DFT results

When the thallium silver lead fluoride TlAgPb2F6 (P3m1, no. 156) is calculated with PBEsol, the density is 8.01 g/cm³.
We ran r2SCAN on the lutetium ruthenium boride LuRu3B2 (P6/mmm, no. 191) and found that its density is 10.77 g/cm³, its cohesive energy is 6.44 eV/atom and its states at Fermi level is 0.59 per eV per atom.